Simulation summary

HSE06 gives a neutral palladium-on-iron antisite defect in a sheet of FePd2O6 (supercell of 36 atoms) (remark: doubtful: the run may have ended in a false, metastable or unconverged electronic or spin state) a net spin moment of the cell of 6 μB and a largest spin moment on one atom of 2.108 μB.
HSE06 predicts that Cr substituting for Ga in hexagonal InGaO3 in P63/mmc (1 in 6) has a net spin moment of the cell of 3 μB and a largest spin moment on one atom of 2.827 μB.
r2SCAN+D3(BJ) predicts that a silver-for-zinc substitution (site 3 of 5) in MgZn5O6 in Pm, #6 (site fraction 1/10) has a net spin moment of the cell of 1 μB and a largest spin moment on one atom of 0.296 μB.
LDA gives a sodium-for-magnesium substitution in MgTe in F-43m, #216 (site fraction 1/16) (remark: doubtful: the moment doesn't fit the electron count, so bands are partly filled on this k-mesh) a net spin moment of the cell of 0.692 μB and a largest spin moment on one atom of 0.044 μB.
HSE06 gives a carbon-for-oxygen substitution (next to 1 Rh) in Ba3CaRh2O9 in P-3m1, #164 (site fraction 1/18) a net spin moment of the cell of 6 μB and a largest spin moment on one atom of 1.054 μB.
r²SCAN gives an iron-for-zinc substitution (site 3 of 4) in MgZn2O3 in Amm2, #38 (site fraction 1/8) a net spin moment of the cell of 4.062 μB and a largest spin moment on one atom of 3.433 μB.
PBEsol predicts that a bismuth-for-barium substitution in cubic perovskite BaZrO3 (site fraction 1/8) (remark: doubtful) has a net spin moment of the cell of 0.098 μB and a largest spin moment on one atom of 0.012 μB.
r2SCAN+rVV10 gives a phosphorus-for-oxygen substitution in delafossite CuInO2 in R-3m, #166 (site fraction 1/14) a net spin moment of the cell of 1 μB and a largest spin moment on one atom of 0.112 μB.
r2SCAN+rVV10 gives a mercury-for-thallium substitution (next to 2 At and 4 Br) in Tl4Br3At in Cmmm, #65 (site fraction 1/16) a net spin moment of the cell of 1 μB and a largest spin moment on one atom of 0.385 μB.
N12-SX gives a neutral gallium vacancy defect in NaGaAs in C2/m, #12 (supercell of 36 atoms) (remark: doubtful: the k-mesh, or the interpolation on it, may be too coarse) a net spin moment of the cell of 1 μB and a largest spin moment on one atom of 0.186 μB.
MVS predicts that Au substituting for Zn in MgZnSi2P4 in I-4 (1 in 5) has a net spin moment of the cell of 0.996 μB and a largest spin moment on one atom of 0.227 μB.
rVV10 gives Ni substituting for Ta (site 2 of 2) in 4Hb-TaSe2 in P63/mmc (1 in 12) (remark: doubtful) a net spin moment of the cell of 1.777 μB.
PBEsol gives Sr3V2AsO7 in Cm, #8 (dopant pair: middle) a net spin moment of the cell of 2 μB and a largest spin moment on one atom of 0.532 μB.
PBEsol+D3 predicts that Ag substituting for Si in akimotoite (MgSiO3) in R-3 (1 in 8) has a net spin moment of the cell of 1 μB and a largest spin moment on one atom of 0.331 μB.
HSE06 gives Cr substituting for In (site 1 of 2) in In3Te4 in R-3m (1 in 12) a net spin moment of the cell of 3.55 μB and a largest spin moment on one atom of 3.800 μB.
WC predicts that a neutral hydrogen vacancy defect in monoclinic NaOH (supercell of 24 atoms) has a net spin moment of the cell of 1 μB and a largest spin moment on one atom of 0.470 μB.